DFT-HSE06 run on TlInAs2P4Se12 [P1] finished: energy of mixing ΔE_mix (reference states: TlAsP2Se6 and InAsP2Se6, both in space group P21) = 0.093 meV atom⁻¹
r2SCAN+rVV10 run on stannite Cu2CdSnSe4, substitutional Pt impurity at the Cu site, sublattice concentration 1/8 finished: calculated ε(lowest unoccupied) − ε(highest occupied) = 0.000 eV
DFT (LDA) run on BaSrCuGe [R3m], (11-20) surface plane, 8.6 Å thick film finished: DOS within ~0.2 eV of EF = 0.772 states/eV per atom
GAM run on Ca2Ag5Zn2 [P4/mmm], substitutional Au impurity at the Zn site, sublattice concentration 1/8 finished: DOS within ~0.4 eV of EF = 0.396 states/eV per atom
DFT-PBEsol run on YAl3O6 [C2/c], (100) surface plane, 9.6 Å thick film finished: EA = 2.50 eV
DFT-r2SCAN run on Au6CuIn2 [P4_2/mnm], (001) surface plane, 8.0 Å thick film finished: average nearest-neighbor distance = 2.758 angstrom, z_max − z_min of the slab's atomic positions = 6.622 angstrom, closest atom–atom distance = 2.613 angstrom
AM05 run on Ti3Co2Si3 [Cmcm] finished: DOS within ~0.4 eV of EF = 0.801 states/eV per atom
HISS run on Ga3BN3P [P3m1] finished: calculated maximum bandgap in the neighbourhood of the Fermi energy = 2.041 eV, calculated ε(lowest unoccupied) − ε(highest occupied) = 2.041 eV
r2SCAN+SOC run on LaPd6Te2 [I4mm], (100) surface plane, 8.2 Å thick film (remark: doubtful: it includes the strain energy of another functional's geometry) finished: surface energy per unit area = 0.92 J m⁻²
DFT-r2SCAN run on La2Zn3Al6 [P-62m] finished: heat of formation = -0.42 eV atom⁻¹
WC run on L12 Pt3In [Pm-3m], substitutional Nb impurity at the In site, sublattice concentration 1/8 finished: DOS within ~0.4 eV of EF = 0.619 states/eV per atom
BEEF-vdW run on Hg2Zn3S3Se2 [R3m], I substituting for Se (site 1 of 2), 1 in 8 (remark: doubtful: it includes the strain energy of another functional's geometry) finished: substitutional energy = 0.56 eV
DFT-HSE06 run on Sc8FeCu2 [C2/m] (remark: doubtful: it includes the strain energy of another functional's geometry) finished: heat of formation = -0.10 eV atom⁻¹
DFT-PBEsol run on Sr2ZnPBi [P21/m], (010) surface, 8.9 Å film finished: EA = 3.21 eV
DFT-PBEsol run on Co2HfCSi [Cmcm], neutral C interstitial, 30 atoms/cell finished: DOS within ~0.4 eV of EF = 0.651 states/eV per atom
LDA+U run on NaMn3O6 [C2/m], (010) surface, 12.6 Å film (remark: doubtful: it includes the strain energy of another functional's geometry) finished: surface energy per unit area = 0.96 J m⁻²
r2SCAN+rVV10 run on Ni10SnSiSe4 [Cmmm] finished: volumetric mass density = 7.449 g/cm3, average nearest-neighbor distance = 2.368 angstrom, length of lattice vector a = 5.123 angstrom, b lattice parameter = 17.83 angstrom, unit-cell edge length c = 5.123 angstrom, average distance from Sn to its 12 nearest neighbors = 2.561 angstrom
DFT-PBEsol run on LaHg2, slab model of the (11-20) surface, around 8 angstroms thick, outermost mercury swapped out for gallium finished: DOS within ~0.2 eV of EF = 0.855 states/eV per atom
PET-OMat-S (machine-learned potential) run on In4Ga3AlAs8 [Pm], neutral In vacancy (site 1 of 4), 32-atom supercell, elemental reference states finished: E_f = 2.86 eV
r2SCAN+SOC run on Sr2Au4InGa3 [P-4m2], neutral Au interstitial, 30-atom cell, from the pure elements (remark: doubtful: it includes the strain energy of another functional's geometry) finished: E_f = 0.80 eV
DFT-r2SCAN run on Ni5Ga4Al [P4/mmm], (110) surface plane, 4.1 Å thick film finished: average nearest-neighbor distance = 2.474 angstrom, z_max − z_min of the slab's atomic positions = 2.337 angstrom, closest atom–atom distance = 2.435 angstrom
DFT-HSE06 run on La6Al2NO [Fm-3m], Zn substituting for Al, 1 in 8 finished: DOS within ~0.4 eV of EF = 0.445 states/eV per atom
DFT-PBEsol run on HfTa3Mn2Au18 [I4mm] finished: heat of formation = 0.09 eV atom⁻¹
optB88-vdW run on Pt9ZnSn2 [P4/mmm], Sb substituting for Sn, 1 in 8 (remark: doubtful: it includes the strain energy of another functional's geometry) finished: substitutional energy = 0.54 eV
DFT (LDA) run on Mg8Bi [I4/mmm] finished: DOS within ~0.2 eV of EF = 0.410 states/eV per atom
optB88-vdW run on NiCuC4N4, neutral C vacancy in a sheet, 20-atom supercell, elemental reference states (remark: doubtful: it includes the strain energy of another functional's geometry) finished: E_f = 2.32 eV
PET-OMat-S (machine-learned potential) run on Ta3AlC2 MAX phase, substitutional Cd impurity at the Ta site (3-fold site), sublattice concentration 1/24 finished: substitutional energy = 3.35 eV
DFT-PBEsol run on LaPd2SbP [P4/nmm] finished: lowest Γ-point phonon frequency excluding acoustic modes (imaginary reported as negative) = 38.19 cm⁻¹
GW (G0W0 from r2SCAN) run on In3Ga5P4As4 [Cm] finished: calculated energy band gap = 1.26 eV
DFT-HSE06 run on ScAlN2 [Pmm2], neutral N vacancy (site 6 of 6), 48-atom cell, from the pure elements (remark: doubtful: it includes the strain energy of another functional's geometry) finished: E_f = 4.42 eV
PET-OMat-S (machine-learned potential) run on Mg2Rh2Si [P4/mbm], neutral Mg-on-Si antisite defect, 40-atom supercell, elemental reference states finished: E_f = 1.22 eV
HISS run on Y3NiIn2Ga3 [P-62m], (10-10) surface plane, 12.3 Å thick film finished: DOS within ~0.2 eV of EF = 0.410 states/eV per atom